low-cristobalite SiO$_{2}$ (101) facet terminated by single silanols at 4.9/nm², O atom (in C6H17HfN2O2; bonded to H, O and Hf; donating an H bond to O) of the adsorbed product of the step O-Hf(NEtMe)3* + H2O2 → O-Hf(NEtMe)2(OOH)* + HNEtMe (earlier: Hf(NEtMe)4 binds at O-H and loses NEtMe as HNEtMe), surface coverage 0.61 nm⁻² by PBEsol ΔSCF on r²SCAN+rVV10 geometries (remark: not checked against measurements; the product may have lower forms; less sure, as electrons probably drifted into a level that the hole pulls down) => ΔBE(O 1s) vs. O bonded to H and O in H$_{2}$O$_{2}$(g) -2.06 eV
bare TiN (100) substrate, Cl atom (bonded to Zr, and to Ti of the surface; one of 4 alike) of intact adsorbed ZrCl4, surface coverage 0.86 nm⁻² by r²SCAN ΔSCF on r²SCAN+rVV10 geometries (remark: not checked against measurements) => Cl 2p3/2 core-level shift (CLS) from Cl bound to Zr in gas-phase ZrCl$_{4}$ after conversion to the vacuum scale by adding the adsorbate-free surface's work function -3.82 eV, initial-state term of ΔE$_{B}$(Cl 2p3/2) relative to Cl attached to Zr in ZrCl$_{4}$ gas, after adding the work function Φ of the adsorbate-free surface -1.67 eV, core-hole screening part of the Cl 2p3/2 CLS relative to Cl bonded to Zr in an isolated ZrCl$_{4}$ molecule, with the pre-adsorption surface work function added to the binding energy -2.15 eV
dissociative attachment process e + TeH(SiH$_{3}$) → H⁻ + Te(SiH$_{3}$) in the gas phase by ωB97M-V//ωB97X-D3(BJ) (remark: not checked against measurements) => thermodynamic threshold (T = 0 K) 1.92 eV
Ti(0001)-supported Sb6 cluster, lowest-energy structure found, unreacted with the surface by RPBE (remark: the same calculation in r2SCAN+rVV10 missed its lab check; a larger cell may hold a lower, longer shape; the slab's magnetism may be an artefact; a cluster changed between flat and heaped in this method) => average adatom–adatom binding energy per atom of the cluster, isolated-adatom reference (positive = attractive) -0.12 eV, cohesive energy per atom of the adsorbed cluster, including its bonding to the surface, vs. free atoms (positive = bound) 3.84 eV, fragmentation energy into adsorbed clusters of 4 and 2 atoms -0.24 eV, fragmentation energy into adsorbed clusters of 3 and 3 atoms -0.32 eV
one N atom replacing one O atom in a-InGaZnO$_{4}$, charge +1, as N bonded to an O, with O bonded to Ga at 1.90 Å, Zn at 2.11 Å, In at 2.26 Å, and N bonded to Ga at 2.01 Å, Zn at 2.02 Å, In at 2.16 Å by r2SCAN (remark: a learned potential made the glass) => length of the O–N bond 1.581 Å, ω$_{max}$ of the defect (harmonic, host fixed) 725 cm-1, net charge on that O (Bader partitioning) -0.94 e, net charge on that N (Bader partitioning) -0.88 e
adsorbate-free Ru(0001) against model SiOCH (methylated a-SiO$_{2}$, 2.8 Si-bound CH$_{3}$ and 1.4 OH per square nanometre), initial uptake of bis(ethylcyclopentadienyl)ruthenium after the inhibitor iodoethane (100 Pa; a layer with a one-molecule gap in each cell wherever it stays), P$_{prec}$ = 10 Pa by transition-state theory on r²SCAN+rVV10 (no better than guessing on published processes) (remark: this method missed its lab check on sticking probabilities; first steps on ideal surfaces, not a film's selectivity; one patch of a glass that a learned potential made; the limits are for a further step that takes 1 s or no time; the slab may have a lower form; this approach missed its lab check on selectivity; uptake on Ru(0001) may be too high; uptake on SiOCH may be too high) => lower estimate of log10 of the relative uptake rate, Ru(0001) vs. SiOCH, at T = 150 °C 18.8, upper limit of log10 of the uptake rate on Ru(0001) over that on SiOCH at 150 °C 22.8
ZrN (Fm$\bar{3}$m), F bound to the N vacancy by r²SCAN+rVV10 on rescaled r²SCAN geometries (remark: not checked against measurements) => base-10 logarithm of the number of vacancies per host atom needed to bind half of the fluorine atoms at 100 °C -40.7, base-10 logarithm of the number of vacancies per host atom needed to bind half of the fluorine atoms at 400 °C -23.0, base-10 logarithm of the number of vacancies per host atom needed to bind half of the fluorine atoms at 800 °C -14.8
(100) surface of Si$_{0.5}$Ge$_{0.5}$ in the 2×1 reconstruction with one H at each end of every dimer, etch step (*Si)SiH3 + *Ge-H → *Si + *Ge + SiH4(g) (SiH4 leaving, with a neighbour's H; once the site has reacted with 2 H2), initial-state bond distances at the Si site: 1.48, 1.48 and 1.49 Å to H, 2.35 Å to another Si, with the 2.35 Å bond breaking, surface cell of 1.22 nm² by r²SCAN+rVV10 (remark: this method missed its lab check on desorption; may include the relief of strain in an etched pit; one random arrangement of the alloy) => ΔE$_{r}$ (final state: separated products) 1.43 eV, energy required to desorb the volatile reaction product 0.25 eV
Si(001)–HfO$_{2}$ interface, O atom (bonded to 3 Hf at 2.01 to 2.13 Å; 0.1 Å from the defect's centre; 4.3 Å into the amorphous HfO2 from the interface) at an O vacancy (charge +2; 4.2 Å into the amorphous HfO2 from the interface) in a stack by HSE06 (remark: one small model of the interface; includes a wider rearrangement of the stack; atoms move off their sites; the defect has rebonded away from its first site; not converged with the cell's size) => q_O (IAO, ground state) -0.78 e
Si-N bond scission by aqueous HF in SiF$_{3}$-NHSiH$_{3}$ (a model cluster for Si3N4), 1 M etchant, 3 more waters treated explicitly, associative channel by r²SCAN-D4/SMD//B3LYP-D4 (remark: this method missed its lab check; ωB97M-V's Si-N barriers are far below those from measured etch rates) => Δ‡G at 25 °C (greatest increase from the reactants or any preceding local minimum) 40.6 kJ/mol, base-10 logarithm of the per-bond Eyring rate in s⁻¹ at 25 °C and an etchant concentration of 1 mol L⁻¹ 5.7
gaseous HfF4(NH3), name: amminetetrafluorohafnium by ωB97M-V//ωB97X-D3(BJ) (remark: not checked against measurements; the ion is at best metastable; a dipole-bound anion wouldn't show in this basis) => adiabatic electron affinity (optimised anion fragmented but still loosely held together) -0.39 eV
the gas-phase dissociative ionization e⁻ + In(O)Me → InO + CH3⁺ + 2 e⁻ by B2GP-PLYP-D3(BJ)//ωB97X-D3(BJ) (remark: not checked against measurements) => thermodynamic threshold (T = 0 K) 12.11 eV
Ir (Fm$\bar{3}$m), pair of carbon and nitrogen interstitials, 108-site supercell, pair separation 3.36 Å, 1 common host neighbor, C coordinated by 6 Ir and N by 4 Ir by r2SCAN => V$_{rel}$(pair) − ΣV_rel(isolated defects) 0.4 Å^3, max. displacement of a matrix atom 0.26 Å, QTAIM atomic charge q(C) -0.61 e, closest C-Ir contact 1.97 Å, QTAIM atomic charge q(N) -0.85 e, closest N-Ir contact 1.90 Å
Rh(C$_{2}$H$_{5}$)F$_{5}$* → Rh(C$_{2}$H$_{4}$)F$_{5}$* + H* on Rh(111) by rev-vdW-DF2 (remark: further bonds break past the saddle) => TS C···H distance (bond cleavage) 1.65 Å, transition-state imaginary-mode wavenumber with immobile slab atoms, sign dropped 876 cm-1, net Bader charge of the adsorbate at the transition state -1.24 e, ZPE(TS) − ZPE(reactant state) -0.17 eV
SiICH₃(a) → SiCH₃(a) + I(a) on the Si-terminated (110) face of Mo₃Si by r²SCAN+rVV10//rev-vdW-DF2 (remark: not checked against measurements) => reaction energy with each species adsorbed separately -0.22 eV
CH$_{3}$N(CH$_{3}$)CH$_{2}$CHNCH$_{3}$ on Si-terminated CoSi$_{2}$(111) by RPBE//rev-vdW-DF2 (remark: the same calculation in rev-vdW-DF2 missed its lab check) => adsorption energy (negative values indicate binding) -0.35 eV, formation energy relative to CH$_{4}$(g), NH$_{3}$(g) and H$_{2}$(g) 6.61 eV
Al (Fm$\bar{3}$m), Pd at a substitutional site by PBEsol (remark: this method missed its lab check) => isotropic elastic dipole (positive for lattice expansion) -3.0 eV
tricarbonyl(2,3-dimethylbutadiene)ruthenium adsorbed on Si(100)-(2×1), with one H on each dimer atom, molecular adsorption, coverage 0.85 nm⁻² by ωB97M-V//r²SCAN+rVV10 (remark: not checked against measurements) => E$_{ads}$ (negative for stable adsorption) -0.68 eV
alpha-Al$_{2}$O$_{3}$, C interstitial, spin state with total moment 0 μB for defect charge +4 and 1 μB for defect charge +3, metastable form of the defect at charge +3 by r2SCAN (remark: the same atoms are lower as another defect; an unsure charge correction; one vibration describes it poorly; such barriers missed their lab check, and real ones can be far lower) => classical thermal barrier for hole capture from the 1D configuration-coordinate model, starting charge state +3 0.21 eV
wurtzite CdSe (P6$_{3}$mc), H incorporated on the Se sublattice, using elemental reference phases for the atomic chemical potentials by rev-vdW-DF2 with HSE06 band edges (remark: not checked against measurements) => defect formation energy at mid-gap 2.08 eV, lowest-formation-energy charge state at midgap 1 e
AlH$_{2}$(CH$_{3}$)(ads) → AlH$_{2}$(ads) + CH$_{3}$(ads) on Al$_{3}$Ta(110) with Al termination by harmonic transition-state theory on optB88-vdW//rev-vdW-DF2 (remark: the same calculation in rev-vdW-DF2 missed its lab check on barriers) => base-10 logarithm of the forward reaction rate constant in s⁻¹ at 200 °C 3.7, base-10 logarithm of the forward reaction rate constant in s⁻¹ at 300 °C 5.3, base-10 logarithm of the forward reaction rate constant in s⁻¹ at 400 °C 6.5, log10 of the reverse rate coefficient in s⁻¹ per surface site at 300 °C, for unit coverages of the reacting species 11.0, log10 of the fraction of gas-phase collisions with the surface that lead to reaction at 300 °C 0.0
gaseous TiMe, name: methyltitanium by CCSD(T)//ωB97X-D3(BJ) (remark: not checked against measurements) => vertical ionization potential 6.40 eV, AIE 6.38 eV, vertical first electron affinity 0.86 eV, EA_adiab 0.90 eV, VDE of the anion 0.90 eV
atomic ruthenium adsorbed on Al-terminated RuAl(100) by r²SCAN+rVV10//rev-vdW-DF2 (remark: the same calculation in rev-vdW-DF2 missed its lab check) => formation energy, Ru(s) reference 1.83 eV
wurtzite AlN(0001) capacitor with short-circuited Ir(001) electrodes, 8 cation layers, fcc iridium pseudomorphic to the film, single ferroelectric domain, abrupt junctions by r²SCAN+rVV10 (remark: the same calculation in HSE06 missed its lab check) => Φ$_{n}$ (P pointing away from the interface) 3.12 eV, Φ$_{n}$ (P pointing toward the interface) 3.67 eV, E$_{F}$ − E$_{V}$ at the interface that the polarisation points away from 1.83 eV, p-type Schottky barrier with polarisation pointing towards the interface 1.28 eV
a shorted capacitor of tetragonal (P4mm) BaTiO3 (001) between TiN(001) electrodes, 17 cation planes thick, ending in BaO, rock-salt TiN strained to fit the film, abrupt single-domain model, at the interface that the polarization points toward by r²SCAN+rVV10 (remark: not checked against measurements; the electrode is strained by up to 6.1%) => interface distance d from the film's terminal cations to the electrode's first atomic layer 2.91 Å, Δz$_{buckling}$ (first electrode layer) 0.36 Å, Q$_{Bader}$/A of the electrode's nearer half -0.94 e/nm², average atoms-in-molecules (AIM) charge q(O) of the film's outermost oxygen -1.26 e, largest outward offset of the film's O from its terminal cation layer -0.04 Å
amorphous In-Ga-Zn-O (In:Ga:Zn = 5:1:3), In atom (neighbours O at 2.00, 2.11, 2.13, 2.22 and 2.46 Å; nearest metal Ga at 2.89 Å; 2.68 Å from the defect) at an O vacancy (charge +2; the missing O was bonded to 2 In and 1 Zn; nearest metals Zn at 2.2 Å, In at 2.3 Å, In at 2.7 Å, Zn at 3.2 Å and In at 3.3 Å) by HSE06 ΔSCF on r²SCAN geometries (remark: not checked against measurements; a learned potential made the glass; without the cell's charged background, about 0.2 eV higher per unit of positive charge) => ΔBE(In 3d) relative to the In mean in the defect-free film 1.15 eV
amorphous Si3N4 with 4.3 F and 4.3 NH per nm², reaction N-H* + Hf(NMe2)4 → N-Hf(NMe2)3* + HNMe2 (Hf(NMe2)4 = tetrakis(dimethylamido)hafnium), 1.16 nm² cell, gas at 10 Pa by transition-state theory on r²SCAN+rVV10 (remark: not checked against measurements; its edge-sharing tetrahedra may be unusually reactive; one patch of a glass that a learned potential made; the slab has a lower form; with estimated vibrations) => Arrhenius activation energy for desorption of the gaseous product at 250 °C 0.87 eV, log10 of the prefactor of desorption of the gaseous product in s⁻¹ at 250 °C 17.5, decadic logarithm of the rate constant for release of the gaseous product from the surface in s⁻¹ at 250 °C 9.1
Cd-doped InP (F-43m, 6.1×10²⁰ cm⁻³, 3.12% of In sites substituted), ordered array of charge-neutral dopants, undoped lattice constants from r2SCAN+rVV10 by r2SCAN (remark: not checked against measurements) => spin-orbit correction to the Fermi level's depth below the valence band maximum of the undoped host with rigid bands at the same hole density 0.028 eV
gaseous GaHMe, name: hydrido(methyl)gallium by B2GP-PLYP-D3(BJ)//ωB97X-D3(BJ) (remark: not checked against measurements) => vertical ionization potential 7.42 eV, AIE 6.37 eV, vertical first electron affinity 0.53 eV, EA_adiab 0.95 eV, VDE of the anion 1.29 eV
isolated neutral N–Rb diatomic system, b = 0 trajectory on the lowest electronic state found, as a function of relative translational energy by scalar-relativistic LDA (remark: not checked against measurements) => closest-approach distance at 1 eV 1.642 Å, closest-approach distance at 3 eV 1.469 Å, closest-approach distance at 10 eV 1.258 Å, closest-approach distance at 30 eV 1.057 Å, closest-approach distance at 100 eV 0.833 Å, closest-approach distance at 300 eV 0.618 Å
GaN (wurtzite), B content 16.7% of cation sites, (0001) epitaxial film, 0% biaxial strain, alloy modeled by one Ga$_{40}$B$_{8}$N$_{48}$ SQS by r²SCAN+rVV10 => density 5.966 g/cc, effective frequency of polar phonons polarized perpendicular to c 582 cm-1, effective IR-active phonon frequency for E ∥ c 522 cm-1
adsorbed MoO$_{2}$Cl$_{2}$ on bare Mo(110), coverage 0.89 per nm², reacted: split into MoCl (on Mo), 2 × O (on Mo) and Cl (on Mo), 2 Mo-O and 1 Mo-Cl bonds opened by r²SCAN+rVV10 (remark: this method missed its lab check; other products may be lower) => reactive chemisorption energy, gas-phase reference (negative = exothermic) -5.89 eV